DFT results

At the revM06 level, Ba2Sr2SbBr5 (space group Immm, orthorhombic) (remark: doubtful: it includes the strain energy of another functional's geometry) shows an alloy formation enthalpy from the C2/m parent compounds Sr4SbBr5 and Ba4SbBr5 of -27.50 meV atom⁻¹.
According to revM06, Ba3SrSbBr5 (space group Imm2, orthorhombic) (remark: doubtful: it includes the strain energy of another functional's geometry) has an alloy formation enthalpy from the C2/m parent compounds Sr4SbBr5 and Ba4SbBr5 of -14.74 meV atom⁻¹.